Simulation summary

Crystal & Symmetry & System & Functional & Remark & Result \\
\hline
In$_{2}$Al$_{6}$P$_{5}$As$_{3}$ & P3m1 & neutral In vacancy defect (next to 4 P), relative to the pure elements, supercell of 64 atoms & GGA-PBEsol & doubtful & formation energy E$_{f}$ 3.60 eV \\
In$_{3}$Al$_{3}$As$_{4}$Sb$_{2}$ & Cm & Pb at the In position (next to 2 As and 2 Sb), 1/9 substitution & r2SCAN+D3(BJ) & doubtful: it includes the strain energy of another functional's geometry & substitution energy 1.32 eV \\
Li$_{2}$CuAs & Cmcm & - & GGA-PBEsol & - & B$_{0}$ 44 GPa \\
NbVRu2 & P4/mmm & (110) surface, 6.2 Å film & r2SCAN+rVV10 & - & surface formation energy 3.12 J m-2 \\
α-gallium nitride & - & Te at the Ga position, 1/18 substitution & r2SCAN+rVV10 & - & substitution energy 7.14 eV \\
HfSn$_{2}$GeO$_{8}$ & Immm & - & GGA-PBEsol & - & m$_{h}$* (harmonic average over directions) 1.580 m_e; G$_{VRH}$ 93.45 GPa; Young's modulus (Voigt–Reuss–Hill average) 243.0 GPa; ν (Hill average) 0.300; polycrystalline longitudinal sound velocity 6.668 km s⁻¹ \\
Ga$_{3}$Al$_{3}$As$_{2}$Sb$_{4}$ & Pm & neutral Al vacancy defect (site 3 of 3), relative to the pure elements, supercell of 24 atoms & GGA-PBEsol & doubtful & formation energy E$_{f}$ 2.27 eV \\
MoIr3 & P63/mmc & Y substituting for Ir, 1 in 18 & HSE & - & electronic density of states near the Fermi level (within about 0.4 eV) 0.532 states/eV per atom \\